Simulation summary

AlFeLi2O4 in Pmn21, #31 was studied in HSE, where its magnetization M equals 0.6 μ_B/atom.

Within GGA-PBEsol, Ti3Co3NiPtAl2 in Cm (-2.4% uniaxial strain along [010]) is found to have a magnetization M of 0.1 μ_B/atom.

NpF3 in P63/mmc, #194 was studied in GGA-PBEsol, where its magnetization M equals 1.0 μ_B/atom.

Within HISS, MgVO3 in R-3 (spins ferromagnetic) is found to have a magnetization M of 0.2 μ_B/atom.

Within MVS, AuCr2Se4 in Fd-3m, #227 (up-up-down-down antiferromagnetic order) is found to have a magnetization M of 0.0 μ_B/atom.

Within optB88-vdW, CoMn in P3m1 is found to have a magnetization M of 0.5 μ_B/atom.

Co2P2O7 in C2/m, #12 (magnetic ordering: UUD) was studied in N12-SX, where its magnetization M equals 0.2 μ_B/atom.

Within r²SCAN, CoFeTiGe in F-43m, #216 (at the lattice parameters of CrFeCoGe) is found to have a magnetization M of 0.3 μ_B/atom.